DFT results

A top Ba atom (originally bonded to 7 F) carrying 1 CO on BaF2(111) facet (cell area 1.48 nm²) was studied in r²SCAN+rVV10, where its Bader net atomic charge (NAC) of Ba equals 1.71 e, its overall QTAIM (Bader) charge of the ligands equals 0.00 e, its outward relaxation of the Ba atom equals 0.01 angstrom, its shortest bond length between the Ba atom and the surface equals 2.64 angstrom and its remaining back-bond count of the Ba atom to the surface equals 7.